DFT results

Crystal, Symmetry, Case, Method, Remark, Formation energy [eV]
Cs2Ni3Se4, Fmmm, "point defect Ni_Se×, 36-atom host supercell, chemical potentials taken from the elemental phases", PET-OMat-S (machine-learned potential), -, 3.55
PtSeTe, P3m1, "neutral Se-on-Pt antisite, 27-atom cell, from the pure elements", DFT-PBE, doubtful: it includes the strain energy of another functional's geometry, 1.61
Hf2Ge, I4/mcm, "point defect Va_Hf×, supercell size: 24 atoms, chemical potential limit: Ge-rich", DFT-PBEsol, doubtful: it includes the strain energy of another functional's geometry, 3.23
C15 ZrV2, -, "point defect Zr_V×, supercell size: 24 atoms, chemical potential limit: Zr-rich", DFT-PBEsol, -, 0.66
LiTi3Se6, P-3m1, "point defect Va_Se× (site 1 of 3), 30-atom host supercell, chemical potentials taken from the elemental phases", PET-OMAD-S (machine-learned potential), doubtful: it includes the strain energy of another functional's geometry, 2.64
TaMoS2Se2, P-6m2, "point defect Va_S×, 24-atom host supercell, chemical potentials taken from the elemental phases", DFT (LDA), doubtful: it includes the strain energy of another functional's geometry, 3.93
alpha-NaAlO2, R-3m, "point defect Va_Na×, +1.2% biaxial strain in the (0001) plane of the ordered structure, 28-atom supercell, referenced to the pure elements", DFT-PBE, -, 3.46
Pd3P2S8, P-3m1, "neutral S-on-Pd antisite, 26-atom cell, from the pure elements", PBE+D3(BJ), -, 1.59
NbW2MoSe8, Pmm2, "neutral Nb interstitial, 24-atom cell, from the pure elements", DFT-PBEsol, doubtful: it includes the strain energy of another functional's geometry, 3.16
LaAuAl3, I4mm, "neutral Al-on-Au antisite, 25-atom cell, from the pure elements", PET-OMAD-S (machine-learned potential), -, 1.64
BaPbSSe, R3m, "point defect Va_Pb×, 28-atom host supercell, chemical potentials taken from the elemental phases", SevenNet-0 (machine-learned potential), -, 1.96
SnGeO4, P2/c, "point defect Va_O× (next to 2 Ge and 1 Sn), 24-atom host supercell, chemical potentials taken from the elemental phases", DFT (LDA), doubtful: it includes the strain energy of another functional's geometry, 4.17
In7P5As2, Cm, "point defect P_As×, 28-atom host supercell, chemical potentials taken from the elemental phases", PET-MAD-S 1.6 (machine-learned potential), -, -0.01
TiNbSi4, F222, "point defect Va_Ti×, 36-atom host supercell, chemical potentials taken from the elemental phases", DFT-PBEsol, -, 4.12
TiMoS3Se, P3m1, "point defect Va_Se×, 24-atom host supercell, chemical potentials taken from the elemental phases", PBE+D3(BJ), -, 1.35
galena (PbS), Fm-3m, "point defect Cu_i×, supercell size: 32 atoms, chemical potential limit: Pb-rich", DFT-PBE, -, 1.25
Al4N2SbP, Pm, "point defect P_Sb×, 32-atom host supercell, chemical potentials taken from the elemental phases", DFT-PBEsol, doubtful: it includes the strain energy of another functional's geometry, -1.43
CuPt-ordered InGaAs2, R3m, "point defect Va_In×, 28-atom host supercell, chemical potentials taken from the elemental phases", DFT (r2SCAN), doubtful: it includes the strain energy of another functional's geometry, 3.46
Ga2Al2N3P, Pmm2, "point defect Va_Al× (next to 2 N), 32-atom host supercell, chemical potentials taken from the elemental phases", SevenNet-l3i5 (machine-learned potential), -, 2.51
NaLiNb2O6, R3, "point defect Li_Na×, 40-atom host supercell, chemical potentials taken from the elemental phases", PET-OMat-S (machine-learned potential), -, -0.25
4H-SiC, -, "point defect Va_C× (site 2 of 2), supercell size: 32 atoms, chemical potential limit: Si-rich", PET-MAD-S 1.6 (machine-learned potential), -, 3.81
HfAgGa2, P4/mmm, "point defect Hf_Ag×, 32-atom host supercell, chemical potentials taken from the elemental phases", DFT-PBE, -, 0.08
altaite (PbTe), -, "point defect Va_Te×, supercell size: 32 atoms, chemical potential limit: Te-rich", DFT-PBE, doubtful: it includes the strain energy of another functional's geometry, 1.82
Ag4In2SnSb, Pmm2, "neutral Sb-on-Sn antisite, 32-atom cell, from the pure elements", r2SCAN+rVV10, doubtful: it includes the strain energy of another functional's geometry, 0.04